## YAG (Y₃Al₅O₁₂) in Ia3̄d, cubic, Liᵢ
r2SCAN meta-GGA results
net atomic charge of Li from Bader analysis, defect charge state +1: 0.86 e